Simulation summary

Q: What does PBEsol give for the gold bismuth sulfide Au2BiS3 [P2_1/c, #14] (on the lattice of Cu2BiS3)?
A: The mean distance to the nearest neighbour is 2.352 Å and the mean distance from the Au site to its first shell of neighbours is 2.380 Å.

Task: estimate the r2SCAN result for the titanium vanadium oxide Ti3VO8 [Cmmm, #65] (started as Cmmm (form 1)) (remark: doubtful: it includes the strain energy of another functional's geometry).
Answer: formation energy -3.2 eV/atom

Q: What does PBEsol give for the Ti-V-Fe compound TiVFe2 [P4/mmm, #123] (+1% biaxial strain in the (001) plane)?
A: The lattice constant a is 2.893 Å, the lattice constant c is 5.732 Å, the density is 7.284 g/cm³, the mean distance to the nearest neighbour is 2.483 Å, the shortest distance from Fe to its first shell of neighbours is 2.467 Å and the longest distance from Fe to its first shell of neighbours is 2.976 Å.

Q: What does MACE-MPA-0 (machine-learned potential) give for the Au-Ag-In compound AuAg3In2 [P-6m2, #187] (+2.4% biaxial strain in the (0001) plane)?
A: The energy relative to the unstrained cell is 8.750 meV/atom and the mean in-plane stress, positive in tension is 2.780 GPa.